Within PBEsol+SOC, a substitutional aluminum impurity at the cobalt site in cubic Laves phase Co2Yb (substituted fraction x = 1/16) (remark: 4f moments left out) is found to have a density of states within about 0.4 eV of the Fermi level of 1.145 states/eV per atom, a net spin moment of the cell of 17.16 μB, a largest spin moment on one atom of 1.350 μB and a largest orbital moment on one atom, in size of 0.108 μB.

A substitutional lead impurity at the gallium site in Ga4Pd4Y3 (space group C2/m, monoclinic) (substituted fraction x = 1/12) was studied in r2SCAN, where its density of states within about 0.4 eV of the Fermi level equals 0.523 states/eV per atom.

Within PBEsol, InZn3Hf2 (space group Fmmm, orthorhombic) is found to have a density of states within about 0.4 eV of the Fermi level of 0.485 states/eV per atom.

Mo substituting for Ti in TiNi4Cu (space group F-43m) (1 in 4) was studied in HISS, where its density of states within about 0.4 eV of the Fermi level equals 0.457 states/eV per atom.

Hf3Sb (space group P1) was studied in HSEsol, where its density of states within about 0.4 eV of the Fermi level equals 0.469 states/eV per atom.

Within r2SCAN+D3(BJ)-ATM, a neutral interstitial argon atom in CuMgCa (space group Pbcm, orthorhombic) (simulation box of 24 atoms) is found to have a density of states within about 0.4 eV of the Fermi level of 0.470 states/eV per atom.

Cu substituting for Ru (site 3 of 3) in Ru3Rh3Co (space group R3m) (8.33% Cu) was studied in PBEsol, where its density of states within about 0.4 eV of the Fermi level equals 1.226 states/eV per atom, its spin polarisation near the Fermi level equals -5.41 %, its net spin moment of the cell equals 7.903 μB and its largest spin moment on one atom equals 1.798 μB.

Within HSE06, a substitutional germanium impurity at the indium site (6-fold site) in In3S4 (space group I41/amd, tetragonal) (substituted fraction x = 1/12) (remark: doubtful: this method may have relaxed the cell to another structure than the given one) is found to have a density of states within about 0.4 eV of the Fermi level of 0.137 states/eV per atom.

Mo substituting for Ni in PdNiGe (space group P4/nmm) (1 in 8) was studied in BEEF-vdW, where its density of states within about 0.4 eV of the Fermi level equals 0.461 states/eV per atom.

Within HSE06, a neutral titanium vacancy (site 2 of 2) in MoNbTi6C4 (space group R3m, rhombohedral) (simulation box of 24 atoms) is found to have a density of states within about 0.4 eV of the Fermi level of 0.450 states/eV per atom.

Within r2SCAN, neutral antisite tungsten on the tantalum sublattice (site 3 of 3) in Mo6WTa5 (space group Immm, orthorhombic) (simulation box of 24 atoms) is found to have a density of states within about 0.4 eV of the Fermi level of 0.545 states/eV per atom.

Br substituting for S in ZrS (space group P4/nmm) (1 in 16) was studied in HISS, where its density of states within about 0.4 eV of the Fermi level equals 0.419 states/eV per atom.

Ag2RhMg3 (space group P4/mmm, tetragonal) was studied in LDA, where its density of states within about 0.4 eV of the Fermi level equals 0.314 states/eV per atom.

Within HSE06, a substitutional sulfur impurity at the carbon site in Sc3C2 (space group P-3m1, trigonal) (substituted fraction x = 1/14) is found to have a density of states within about 0.4 eV of the Fermi level of 0.278 states/eV per atom.

W substituting for Pt (4-fold site) in Pt2Si (space group P31m) (1 in 18) was studied in MS-PBEl, where its density of states within about 0.4 eV of the Fermi level equals 0.351 states/eV per atom.

Within HSE06, Au substituting for Si in Ir2Si (space group Pnma) (1 in 8) is found to have a density of states within about 0.4 eV of the Fermi level of 0.325 states/eV per atom.

A substitutional chromium impurity at the tantalum site in Au4Ta (space group C2/m, monoclinic) (substituted fraction x = 1/6) was studied in PBEsol, where its density of states within about 0.4 eV of the Fermi level equals 0.581 states/eV per atom, its spin polarisation near the Fermi level equals 6.94 %, its net spin moment of the cell equals 4.415 μB and its largest spin moment on one atom equals 3.755 μB.

Within r2SCAN+rVV10, a neutral interstitial nitrogen atom in AlMo2Ti3 (space group P4/mmm, tetragonal) (simulation box of 24 atoms) is found to have a density of states within about 0.4 eV of the Fermi level of 0.858 states/eV per atom.

Mn3PtN (space group P-4m2) was studied in r2SCAN (remark: doubtful: the cell isn't fully relaxed), where its density of states within about 0.4 eV of the Fermi level equals 0.422 states/eV per atom, its spin polarisation near the Fermi level equals 0.09 % and its largest spin moment on one atom equals 3.463 μB.

Within r2SCAN+D3(BJ)-ATM, AlZr2HfN (space group Cmcm, orthorhombic) is found to have a density of states within about 0.4 eV of the Fermi level of 0.517 states/eV per atom and an energy of mixing from Hf3AlN and Zr3AlN in the Cmcm structure of 2.950 meV/atom.

Within r2SCAN, a neutral platinum vacancy (site 5 of 5) in Pt5SSe8Te (space group P3m1, trigonal) (simulation box of 45 atoms) is found to have a density of states within about 0.4 eV of the Fermi level of 0.267 states/eV per atom.

A substitutional chromium impurity at the zirconium site in Zr2Si (space group I4/mcm, tetragonal) (6.25% Cr-doped) was studied in r2SCAN, where its density of states within about 0.4 eV of the Fermi level equals 0.533 states/eV per atom, its spin polarisation near the Fermi level equals 8.79 %, its net spin moment of the cell equals 1.224 μB and its largest spin moment on one atom equals 3.222 μB.

Mn4Si3Ge (space group R3) was studied in r2SCAN, where its density of states within about 0.4 eV of the Fermi level equals 0.377 states/eV per atom, its spin polarisation near the Fermi level equals -31.93 % and its largest spin moment on one atom equals 2.335 μB.

Al2Au2U (space group Cmme, orthorhombic) was studied in SOGGA11 (remark: not the ground state), where its density of states within about 0.4 eV of the Fermi level equals 1.462 states/eV per atom, its spin polarisation near the Fermi level equals 63.27 % and its largest spin moment on one atom equals 2.236 μB.